* orthorhombic TaW2Mo (space group Immm): EAM (force field) softest optical mode frequency at q = 0 (negative if unstable) 119.5 1/cm
* cubic InSnBi (space group F-43m): PET-OMat-S (machine-learned potential) softest optical mode frequency at q = 0 (negative if unstable) 63.77 1/cm
* tetragonal CaMnNiP2 (space group I-4m2): r2SCAN (remark: doubtful: it relaxed to a cell whose proportions differ from the given one's by over 8%) softest optical mode frequency at q = 0 (negative if unstable) 148.4 1/cm
* monoclinic Ca2AlTaO6 (space group P2_1/c): SevenNet-l3i5 (machine-learned potential) softest optical mode frequency at q = 0 (negative if unstable) 97.87 1/cm
* tetragonal Rh2InSn (space group I4/mmm): PBEsol softest optical mode frequency at q = 0 (negative if unstable) 81.47 1/cm
* Nb2FeGa3 (space group P63/mmc): PBEsol softest optical mode frequency at q = 0 (negative if unstable) 92.59 1/cm
* tetragonal V3Mn2Fe (space group P4/mmm): PET-OMat-S (machine-learned potential) softest optical mode frequency at q = 0 (negative if unstable) 127.7 1/cm
* Sr2FeNbO6 (space group P21/c): PBEsol (remark: not the ground state) softest optical mode frequency at q = 0 (negative if unstable) 55.93 1/cm
* trigonal RuRhCoAl3 (space group P3m1): MACE-MPA-0 (machine-learned potential) softest optical mode frequency at q = 0 (negative if unstable) 176.2 1/cm
* orthorhombic MgCu2SnSe4 (space group Pmn2_1): PBEsol softest optical mode frequency at q = 0 (negative if unstable) 35.64 1/cm
* Zr2Ni4InGa (space group P-3m1): PBEsol softest optical mode frequency at q = 0 (negative if unstable) 99.39 1/cm
* tetragonal AgInSn2 (space group P4/mmm): PBEsol softest optical mode frequency at q = 0 (negative if unstable) 39.97 1/cm
* Y2CrMoCSi2 (space group Cm): PET-OMat-S (machine-learned potential) softest optical mode frequency at q = 0 (negative if unstable) 146.3 1/cm
* hexagonal Ti3Nb3GeSi2 (space group P-62m): MACE-MPA-0 (machine-learned potential) softest optical mode frequency at q = 0 (negative if unstable) 138.6 1/cm
* hexagonal Mn4ZnGaC2 (space group P-6m2): PBEsol softest optical mode frequency at q = 0 (negative if unstable) 85.49 1/cm
* monoclinic In2Ga2S5Se (space group C2): PBEsol softest optical mode frequency at q = 0 (negative if unstable) 58.38 1/cm
* cubic CuGaGe (space group F-43m): PBEsol softest optical mode frequency at q = 0 (negative if unstable) 147.3 1/cm
* rhombohedral SrSnS3 (space group R-3): PBEsol softest optical mode frequency at q = 0 (negative if unstable) 76.33 1/cm
* Ru2PtAl3 (space group Cmmm): PBEsol softest optical mode frequency at q = 0 (negative if unstable) 111.7 1/cm
* cubic Mn3CoSi (space group P2_13): PET-OMat-S (machine-learned potential) softest optical mode frequency at q = 0 (negative if unstable) 44.56 1/cm
* trigonal CdZn2Se2Te (space group P3m1): PET-OMAD-S+D3(BJ) (machine-learned potential) softest optical mode frequency at q = 0 (negative if unstable) 30.86 1/cm
* monoclinic Fe2Pt2PdNi2 (space group C2/m): MACE-MPA-0 (machine-learned potential) softest optical mode frequency at q = 0 (negative if unstable) 93.91 1/cm
* monoclinic Ag2PdF4 (space group P2_1/c): PBEsol softest optical mode frequency at q = 0 (negative if unstable) 54.91 1/cm
* hexagonal V4InAlC2 (space group P-6m2): PET-OMAD-S (machine-learned potential) softest optical mode frequency at q = 0 (negative if unstable) 86.48 1/cm
* trigonal CdCo2F6 (space group P-31m): MACE-MPA-0 (machine-learned potential) softest optical mode frequency at q = 0 (negative if unstable) 103.9 1/cm
* CrIr5 (space group Amm2): r2SCAN softest optical mode frequency at q = 0 (negative if unstable) 74.33 1/cm
* monoclinic Y2Cu2Ga (space group C2/c): PBEsol softest optical mode frequency at q = 0 (negative if unstable) 83.85 1/cm
* orthorhombic Pt3Cu2In (space group Cmmm): PET-OMat-S (machine-learned potential) softest optical mode frequency at q = 0 (negative if unstable) 70.87 1/cm
* tetragonal NbPd7 (space group I4/mmm): PET-MAD-S 1.6 (machine-learned potential) softest optical mode frequency at q = 0 (negative if unstable) 100.7 1/cm
* tetragonal Hf3Mn2Pd (space group P4/mmm): PBEsol softest optical mode frequency at q = 0 (negative if unstable) 56.86 1/cm
* Pd8ZnIn2 (space group C2/m): PBEsol softest optical mode frequency at q = 0 (negative if unstable) 73.87 1/cm
* orthorhombic HfZrCu3 (space group Cmcm): PET-MAD-S 1.6 (machine-learned potential) softest optical mode frequency at q = 0 (negative if unstable) 45.17 1/cm